Calculated properties

GGA-PBEsol predicts that Nb2CuAg3 (P-6m2, hexagonal) has a speed of sound (longitudinal, polycrystalline) of 5.121 km s⁻¹, an aggregate shear-wave velocity VS of 2.701 km s⁻¹ and a Debye temperature ΘD from the average sound velocity of 357.7 K.

r²SCAN predicts that LaN2 (I4/mmm, tetragonal) has a ρ0λ within the basal plane of 12.55 10⁻¹⁶ Ω m² and a ρλ along the c-axis of 5.953 10⁻¹⁶ Ω m².

rev-vdW-DF2 gives LuY4 (I4/m) (on the lattice of LaY4) a DOS within ~0.2 eV of EF of 1.657 states/eV per atom.

r2SCAN+rVV10 gives LuTaO4 (Cmc21) a harmonic average of the effective mass of holes over crystal directions of 1.880 m_e.

GGA-PBEsol gives Na2HgSe2 (I4/mmm, tetragonal) (+0.8% biaxial strain in the (001) plane) (remark: without LO-TO splitting) a highest optical phonon frequency at Γ of 257 1/cm.

HSEsol gives NaLiCdO2 (C2/m, monoclinic) a volume per atom of 12.6 A^3/atom.

SevenNet-l3i5 (machine-learned potential) gives CaYAgS3 (C2/m, monoclinic) a volume per atom of 22.3 A^3/atom.

r²SCAN predicts that Hf3SeS (Cmcm, orthorhombic) has a lowest zone-centre optic mode frequency (negative when imaginary) of 74.04 1/cm.

PET-OMat-S (machine-learned potential) predicts that A15 Mo3Ir (+2% uniaxial strain along [111]) has a lowest zone-centre optic mode frequency (negative when imaginary) of 91.10 1/cm.

LDA predicts that CsGeSbI6 (P312, trigonal) (remark: doubtful: it relaxed to a cell whose proportions differ from the given one's by over 8%; without LO-TO splitting) has a highest optical phonon frequency at Γ of 169 1/cm.

r2SCAN+rVV10 gives W3TeSe8 (R-3m) (remark: doubtful: the cell and its end members may not have kept one structure) an enthalpy of mixing ΔH_mix from the R-3m end members TeSe2 and WSe2 of 182.3 meV/atom.

PET-OMat-S (machine-learned potential) predicts that fluorite HfO2 (remark: without LO-TO splitting) has a highest optical phonon frequency at Γ of 569 1/cm. Measurements on HfO2 (monoclinic, P21/c) find a highest zone-centre phonon of 774 cm⁻¹ (highest Raman-active mode, Raman spectroscopy).